Computed values

compound & space group & functional & remark & ΔEf [eV atom⁻¹] \\
\hline
MgMoRu2 & P4/mmm & PBEsol+SOC & doubtful: it includes the strain energy of another functional's geometry & -0.02 \\
Ge4RuP4 & P1 & SG4 & - & -0.27 \\
In2Al4P3Sb3 & P3m1 & PBEsol & - & -0.20 \\
Ca2LaP2 & R-3m & LDA & doubtful: it includes the strain energy of another functional's geometry & -1.14 \\